We ran optB88-vdW on rev-vdW-DF2 geometries on an ordered monolayer of the phosphonic acid C12H11O3P (R-PO(OH)2 → RPO3H* + ½ H2, R = biphenyl-4-yl) on (100) face of bare copper (coverage 3.94 molecules nm⁻², 2 per surface cell) (remark: not checked against measurements; noisy by about 0.05 eV) and found that its work function of the uncoated surface is 4.87 eV.